Crystal & Space group & Case & Theory & Remark & Result \\
\hline
orthorhombic Al3 In1 P3 Sb1 & Pmm2, #25 & (001) biaxial strain, ε$_∥$ = +3%, ε$_⊥$ = 0 & DFT (LDA) & - & calculated band gap 0.9 eV \\
trigonal Ba1 Bi1 O6 Sb1 & P312, #149 & - & DFT-r2SCAN & doubtful & hole mass (harmonic mean over directions) 5.079 m_e \\
NbW2S4 & C2/m & - & DFT-PBEsol & - & calculated band gap 0.0 eV \\
K3ClI2 & P-3m1 & - & DFT-r2SCAN & - & volume 40 Å³/atom \\
InAl3P2SbAs & Amm2 & - & DFT (LDA) & - & volume 24 Å³/atom \\
tetragonal Al3 Cu1 Ni1 Pt1 & P4mm, #99 & - & DFT-PBEsol & - & elastic constant C33 205.8 GPa; elastic constant C44 102.0 GPa; Poisson's ratio (Hill average) 0.356 \\
gamma-molybdenum monocarbide & - & (0001)-plane biaxial strain: -1% & AM05 & - & volume 10 Å³/atom \\
cubic Cd3 Sn1 & Pm$\bar{3}$m, #221 & - & DFT-PBEsol & without LO-TO splitting & highest zone-center phonon frequency 116 cm-1 \\
tetragonal Ga2 Ir2 La1 & I4/mmm, #139 & - & DFT-HSE06 & - & lowest optical phonon at the zone centre (negative if imaginary) 92.91 cm⁻¹ \\
tetragonal N1 Ta1 Ti1 & P4/mmm, #123 & - & DFT-r2SCAN & - & density of states within about 0.2 eV of the Fermi level 0.323 states/eV per atom; mean Fermi velocity 3.813 10⁵ m/s; Drude plasma energy (mean over directions) 4.176 eV; Drude plasma energy (in the basal plane) 4.354 eV; Drude plasma energy (along c) 3.794 eV; resistivity times mean free path, ρλ (mean over directions) 14.94 10⁻¹⁶ Ω m² \\
monoclinic Al1 B2 Ga1 P4 & Cm, #8 & - & DFT-PBEsol & doubtful & mean electronic relative permittivity 10.59; long-wavelength refractive index (mean over directions) 3.254 \\
TaNbCr4 & F-43m & on the lattice of HfNbCr4 & DFT-r2SCAN & - & lowest optical phonon at the zone centre (negative if imaginary) 154.9 cm⁻¹ \\